Calculated properties

IrPdSb6 (C2/m) by r²SCAN+rVV10 -> electrons per atom (filled shells, Sb 5p) 3.2, band centre from the Fermi level (filled shells, Sb 5p) -3.83 eV
Zr2Ti5Ni2Al (No. 127) by r²SCAN -> electrons per atom (filled shells, Al 3p) 2.7, band centre from the Fermi level (filled shells, Al 3p) -2.43 eV
NiI2F2 (No. 65) by r²SCAN+U+rVV10 -> electrons per atom (filled shells, Ni 3d) 8.2, band centre from the Fermi level (filled shells, Ni 3d) -3.65 eV, electrons per atom (filled shells, I 5p) 4.8, band centre from the Fermi level (filled shells, I 5p) -2.44 eV, electrons per atom (filled shells, F 2p) 5.7, band centre from the Fermi level (filled shells, F 2p) -3.19 eV
Zr2Co3Sn2 (R3m) by r²SCAN -> electrons per atom (filled shells, Zr 4d) 3.2, band centre from the Fermi level (filled shells, Zr 4d) -2.43 eV, electrons per atom (filled shells, Co 3d) 7.9, band centre from the Fermi level (filled shells, Co 3d) -1.98 eV, electrons per atom (filled shells, Sn 5s) 1.3, band centre from the Fermi level (filled shells, Sn 5s) -8.37 eV
SrInMoF6 (No. 163) by r²SCAN+U -> electrons per atom (filled shells, F 2p) 5.7, band centre from the valence band top (filled shells, F 2p) -4.63 eV
YAuSi (No. 71) by r²SCAN -> electrons per atom (filled shells, Y 4d) 2.1, band centre from the Fermi level (filled shells, Y 4d) -2.84 eV, electrons per atom (filled shells, Au 5d) 9.5, band centre from the Fermi level (filled shells, Au 5d) -5.62 eV, electrons per atom (filled shells, Si 3p) 3.2, band centre from the Fermi level (filled shells, Si 3p) -3.43 eV
Y2Ta2GeSi (No. 99) by r²SCAN -> electrons per atom (filled shells, Y 4d) 2.1, band centre from the Fermi level (filled shells, Y 4d) -1.93 eV, electrons per atom (filled shells, Ta 5d) 4.0, band centre from the Fermi level (filled shells, Ta 5d) -2.01 eV, electrons per atom (filled shells, Ge 4s) 1.3, band centre from the Fermi level (filled shells, Ge 4s) -8.95 eV
Cs2BiWO4(PO4) (Ibca) by r²SCAN -> electrons per atom (filled shells, W 5d) 3.2, band centre from the valence band top (filled shells, W 5d) -3.65 eV, electrons per atom (filled shells, P 3p) 1.0, band centre from the valence band top (filled shells, P 3p) -4.56 eV, electrons per atom (filled shells, O 2p) 5.0, band centre from the valence band top (filled shells, O 2p) -2.27 eV
RbHIBr (No. 6) by r²SCAN+rVV10 -> electrons per atom (filled shells, Rb 4p) 6.0, band centre from the valence band top (filled shells, Rb 4p) -9.82 eV, electrons per atom (filled shells, H 1s) 0.7, band centre from the valence band top (filled shells, H 1s) -5.18 eV, electrons per atom (filled shells, I 5p) 5.5, band centre from the valence band top (filled shells, I 5p) -0.62 eV
K2LiTa6O12(PO4)3 (No. 1) by r²SCAN -> electrons per atom (filled shells, K 3p) 6.0, band centre from the valence band top (filled shells, K 3p) -11.87 eV, electrons per atom (filled shells, Ta 5d) 2.3, band centre from the valence band top (filled shells, Ta 5d) -3.70 eV, electrons per atom (filled shells, P 3p) 1.0, band centre from the valence band top (filled shells, P 3p) -5.32 eV
BaPd2GeSb (No. 129) by r²SCAN -> electrons per atom (filled shells, Ba 5p) 6.0, band centre from the Fermi level (filled shells, Ba 5p) -13.21 eV, electrons per atom (filled shells, Pd 4d) 9.3, band centre from the Fermi level (filled shells, Pd 4d) -3.17 eV, electrons per atom (filled shells, Ge 4s) 1.6, band centre from the Fermi level (filled shells, Ge 4s) -8.26 eV
RaZrN2 (No. 129) by r²SCAN -> electrons per atom (filled shells, Zr 4d) 2.3, band centre from the valence band top (filled shells, Zr 4d) -2.64 eV, electrons per atom (filled shells, N 2p) 4.4, band centre from the valence band top (filled shells, N 2p) -1.84 eV
K2CaZnBi2 (No. 72) by r²SCAN+rVV10 -> electrons per atom (filled shells, K 3p) 6.0, band centre from the valence band top (filled shells, K 3p) -14.68 eV, electrons per atom (filled shells, Zn 3d) 10, band centre from the valence band top (filled shells, Zn 3d) -6.71 eV, electrons per atom (filled shells, Bi 6s) 1.8, band centre from the valence band top (filled shells, Bi 6s) -9.91 eV
Pd3PtSn (No. 62) by r²SCAN -> electrons per atom (filled shells, Sn 5p) 2.4, band centre from the Fermi level (filled shells, Sn 5p) -4.39 eV
BaPd2SnBi (P21/m) by r²SCAN+rVV10 -> electrons per atom (filled shells, Sn 5p) 2.9, band centre from the Fermi level (filled shells, Sn 5p) -2.68 eV, electrons per atom (filled shells, Bi 6s) 1.8, band centre from the Fermi level (filled shells, Bi 6s) -11.03 eV, electrons per atom (filled shells, Bi 6p) 3.5, band centre from the Fermi level (filled shells, Bi 6p) -2.93 eV
LiAsF6 (No. 148) by r²SCAN -> electrons per atom (filled shells, As 4s) 0.6, band centre from the valence band top (filled shells, As 4s) -8.31 eV, electrons per atom (filled shells, As 4p) 0.9, band centre from the valence band top (filled shells, As 4p) -4.55 eV, electrons per atom (filled shells, F 2p) 5.6, band centre from the valence band top (filled shells, F 2p) -1.60 eV
CrFe2SnC (No. 12) by r²SCAN -> electrons per atom (filled shells, Cr 3d) 5.2, band centre from the Fermi level (filled shells, Cr 3d) -2.13 eV, electrons per atom (filled shells, Fe 3d) 6.6, band centre from the Fermi level (filled shells, Fe 3d) -2.98 eV, electrons per atom (filled shells, Sn 5s) 1.4, band centre from the Fermi level (filled shells, Sn 5s) -8.67 eV
Y2MnSn2 (C2/m) by r²SCAN -> electrons per atom (filled shells, Y 4d) 2.1, band centre from the Fermi level (filled shells, Y 4d) -2.03 eV, electrons per atom (filled shells, Mn 3d) 5.5, band centre from the Fermi level (filled shells, Mn 3d) -3.36 eV, electrons per atom (filled shells, Sn 5s) 1.4, band centre from the Fermi level (filled shells, Sn 5s) -7.97 eV
NaHgCdF6 (No. 7) by r²SCAN -> electrons per atom (filled shells, Hg 5d) 9.5, band centre from the valence band top (filled shells, Hg 5d) -4.68 eV, electrons per atom (filled shells, Cd 4d) 9.9, band centre from the valence band top (filled shells, Cd 4d) -4.82 eV, electrons per atom (filled shells, F 2p) 5.7, band centre from the valence band top (filled shells, F 2p) -1.91 eV
Hg2PuF4 (C2/m) by r²SCAN+U -> electrons per atom (filled shells, Hg 5d) 10, band centre from the Fermi level (filled shells, Hg 5d) -6.19 eV, electrons per atom (filled shells, Pu 6d) 1.0, band centre from the Fermi level (filled shells, Pu 6d) -5.85 eV, electrons per atom (filled shells, Pu 5f) 4.9, band centre from the Fermi level (filled shells, Pu 5f) -1.90 eV
Dy3Ru4Al12 (No. 194) by r²SCAN -> electrons per atom (filled shells, Dy 5d) 2.3, band centre from the Fermi level (filled shells, Dy 5d) -2.30 eV, electrons per atom (filled shells, Ru 4d) 7.7, band centre from the Fermi level (filled shells, Ru 4d) -2.33 eV, electrons per atom (filled shells, Al 3p) 2.1, band centre from the Fermi level (filled shells, Al 3p) -3.43 eV
CoC6O2N6H8 (No. 12) by r²SCAN+rVV10 -> electrons per atom (filled shells, N 2p) 3.5, band centre from the valence band top (filled shells, N 2p) -4.56 eV, electrons per atom (filled shells, H 1s) 0.5, band centre from the valence band top (filled shells, H 1s) -5.73 eV
MgCuAgAl (F-43m) by r²SCAN -> electrons per atom (filled shells, Cu 3d) 9.8, band centre from the Fermi level (filled shells, Cu 3d) -3.55 eV, electrons per atom (filled shells, Ag 4d) 9.8, band centre from the Fermi level (filled shells, Ag 4d) -6.14 eV, electrons per atom (filled shells, Al 3p) 3.2, band centre from the Fermi level (filled shells, Al 3p) -3.39 eV
BaInGa (No. 129) by r²SCAN -> electrons per atom (filled shells, Ga 4s) 1.4, band centre from the Fermi level (filled shells, Ga 4s) -5.70 eV, electrons per atom (filled shells, Ga 4p) 2.6, band centre from the Fermi level (filled shells, Ga 4p) -2.08 eV